Computed values

crystal & case & functional & remark & energy of molecular adsorption, with negative values meaning bound [eV] \\
\hline
amorphous SiO$_{2}$ surface bearing 4.1 OH groups per nm² & (cyclopentadienyl)trimethoxohafnium adsorbed on a full inhibitor layer of (dimethylamino)trimethylsilane (bound by SiMe3(NMe2) + H* → SiC3H9* + C2H7N; 2.8 per nm²), less one molecule per cell,, cell footprint 1.45 nm² & rev-vdW-DF2//r²SCAN+rVV10 & not checked against measurements; one patch of a glass that a learned potential made; the slab has a lower form & -0.60 \\
a-Si$_{3}$N$_{4}$ with 4.3 NH$_{2}$/nm² and 4.3 NH/nm² & MoCl5 adsorbed on a full inhibitor layer of benzotriazole (bound by benzotriazole + NH2* → C6H4N3* + NH3; 3.4 per nm²), less one molecule per cell,, cell footprint 1.16 nm² & rev-vdW-DF2//r²SCAN+rVV10 & not checked against measurements; one patch of a glass that a learned potential made; the slab has a lower form & -1.07 \\